Computed values

With rev-vdW-DF2, we obtain for the band of the torsion of OH bonded to Ru (mixed with the torsion of OH bonded to Si; one mode per cell) at the reacting site after the step O-Ru(C5H5)* + H2O → O-Ru(OH)* + CpH (earlier: RuCp2 binds at O-H and loses Cp as CpH) on alpha-cristobalite SiO2 (101) surface carrying 4.9 × 10¹⁴ single silanols/cm² (1.6 nm² surface cell) (remark: such values missed their lab check in r2SCAN+rVV10; the product may have lower forms; less sure, as it couples to atoms that were held) a harmonic frequency of 435 1/cm. Calculations on the band of the O-H stretch of hydrogen-bonded OH bonded to Ga and In (the lower in wavenumber of 2 such; one mode per cell) at the reacting site after the step O-H* + O-WF5* → (O)2WF4* + HF (earlier: WF6 binds at O-H and loses F as HF) on a-InGaZnO4 (6.9 OH/nm²) (1.2 nm² surface cell) with rev-vdW-DF2 (remark: such values missed their lab check in r2SCAN+rVV10; one small patch, and a learned potential made the glass; the product may have lower forms) yield a harmonic frequency of 3026 1/cm.